1. barium copper sulfide fluoride (BaCuSF) in P4/nmm: the study of doping limits (r2SCAN, against HSE06's band edges) n-type Fermi-level limit below E$_{C}$ 1.86 eV, p-type doping limit above the VBM -0.43 eV